Calculated properties

ordered RuGe0.5Si0.5 (001) (P2_1, no. 4), 9.7 Å thick film by PET-MAD-S 1.6 (machine-learned potential) => surface energy 2.3 J/m²
NiFe (001) (C2/m, no. 12), 4.3 Å thick film by DFT (r2SCAN) (remark: doubtful: it includes the strain energy of another functional's geometry) => surface energy 2.5 J/m²
wurtzite CdTe (10-10) (P6_3mc, no. 186), 16.2 Å thick film by DFT-LDA (remark: doubtful: it includes the strain energy of another functional's geometry) => surface energy 0.3 J/m²
PbGe (110) (F-43m, no. 216), 9.1 Å thick film by PET-OMat-S (machine-learned potential) => surface energy 0.5 J/m²
SnPb2Se2Te (100) (Immm, no. 71), 4.3 Å thick film by PET-OMat-S (machine-learned potential) => surface energy 0.2 J/m²
CuCrSe2 (11-20) (R3m, no. 160), 3.7 Å thick film by PET-OMat-S (machine-learned potential) => surface energy 0.3 J/m²
alpha-GeTe (11-20) (R3m, no. 160), 8.3 Å thick film by PET-OMAD-S (machine-learned potential) => surface energy 0.3 J/m²
ordered Sr0.5Ca0.5F2 (101) (P4/mmm, no. 123), 9.7 Å thick film by PET-MAD-S 1.6+D3(BJ) (machine-learned potential) => surface energy 0.6 J/m²